DFT results

CoNi2Sn4 [R-3m]
functional: DFT-r2SCAN
calculated band gap: 0.00 eV

LiAgGeF6 [P-31c]
functional: DFT-HSE06
calculated band gap: 4.62 eV

CsTmMo$_{2}$O$_{8}$ [P-3m1]
functional: DFT-HSE06
remark: 4f levels left out
calculated band gap: 5.56 eV

Cs3Sm2AcSe6 [C2/m]
functional: DFT-HSE06
remark: 4f levels left out
calculated band gap: 2.79 eV

Mo$_{3}$Se$_{2}$S$_{4}$ [P3m1]
functional: DFT-HSE06
calculated band gap: 1.19 eV

Eu$_{2}$SeBr$_{2}$ [P-3m1]
functional: DFT-HSE06
calculated band gap: 1.89 eV

BaAgI$_{3}$ [C2/m]
functional: DFT-HSE06
calculated band gap: 3.79 eV

Cs2Cu3NiF10 [P-1]
functional: DFT-HSE06
calculated band gap: 4.26 eV

ordered ScGa$_{1.5}$Al$_{0.5}$ [Fmmm]
functional: DFT-r2SCAN
calculated band gap: 0.00 eV

Ba$_{4}$Nb$_{2}$TeO$_{12}$ [R3m]
functional: DFT-r2SCAN
calculated band gap: 3.38 eV

Ti$_{4}$PN$_{3}$ [P6$_{3}$/mmc]
functional: DFT-r2SCAN
calculated band gap: 0.00 eV

Mg3ZnTe4 [P-43m]
functional: DFT-HSE06
calculated band gap: 2.82 eV

LaNiCuP$_{2}$ [I-4m2]
functional: DFT-HSE06
calculated band gap: 0.00 eV

Tl$_{6}$SnCl$_{8}$ [R-3]
functional: DFT-HSE06
calculated band gap: 3.54 eV

Fr$_{2}$CoSiO$_{4}$ [Cmc2$_{1}$]
functional: DFT-HSE06
calculated band gap: 3.85 eV

CaFeP$_{2}$O$_{7}$ [P-1]
functional: DFT-HSE06
calculated band gap: 4.20 eV

Cs$_{2}$NaHoI$_{6}$ [I4/m]
functional: r2SCAN+rVV10
remark: 4f levels left out
calculated band gap: 3.84 eV

Ga(HF$_{2}$)F$_{2}$ [C2/c]
functional: DFT-HSE06
calculated band gap: 8.17 eV

Sr$_{2}$CuO$_{2}$IBr [I4mm]
functional: DFT-HSE06
calculated band gap: 2.50 eV

HoPdGe [Pmmn]
functional: DFT-r2SCAN
remark: 4f levels left out
calculated band gap: 0.00 eV

Rb$_{4}$Pa$_{3}$UO$_{12}$ [Im-3m]
functional: DFT-r2SCAN
calculated band gap: 1.80 eV

RbBa$_{2}$Cr$_{2}$F$_{11}$ [I4/mmm]
functional: r2SCAN+U
calculated band gap: 4.10 eV

La3ScTe6 [Pnnm]
functional: r2SCAN+rVV10
calculated band gap: 0.11 eV

Mg2MnAl3S8 [R-3m]
functional: DFT-HSE06
calculated band gap: 0.00 eV